First-principles data

Within PET-OMat-S (machine-learned potential), Mo1 N2 Zr1 (P-6m2, #187) is found to have an incompressibility of 231 GPa. Within rigid-ion Morse (force field), BaSrZr2O6 (Amm2) (remark: doubtful) is found to have an incompressibility of 181 GPa. bcc molybdenum was studied in DFT-r2SCAN, where its incompressibility equals 274 GPa. Experiment gives Mo (Im-3m) a bulk modulus of 264 GPa (bcc). VNiSi4 (R-3m) was studied in MACE-MPA-0 (machine-learned potential), where its incompressibility equals 110 GPa. Ge4 Ni1 Pt1 Ru2 (Pm, #6) was studied in MACE-MPA-0 (machine-learned potential), where its incompressibility equals 133 GPa. RuBi2 (Pnnm) (on the lattice of RuSb2) was studied in DFT-r2SCAN, where its incompressibility equals 176 GPa. Within PET-OMat-S (machine-learned potential), W4Mo3 (C2/m) is found to have an incompressibility of 275 GPa. Within PET-OMat-S (machine-learned potential), Fe6 Pd1 Sn4 (R-3m, #166) is found to have an incompressibility of 95 GPa.